Calculated properties

| Compound | Case | Method | Remark | Energy of the transition state with respect to the separated reactants [eV] | Energy barrier with respect to the adsorbed state [eV] | Reaction energy from the separated reactants to the adsorbed products [eV] | Reaction energy including product desorption, relative to the separated reactants [eV] |
|---|---|---|---|---|---|---|---|
| a-HfO₂ with a surface OH coverage of 6.7 per nm² | reaction [C6H6N]* + ZrCl4 → Cl* + [C6H6N]ZrCl3 at a full inhibitor layer of aniline (bound by aniline + OH* → C6H6N* + H2O; 4.2 per nm²), simulation cell cross-section 1.19 nm² | rev-vdW-DF2//r²SCAN+rVV10 | not checked against measurements; one patch of a glass that a learned potential made | 0.79 | 1.27 | -0.74 | 0.04 |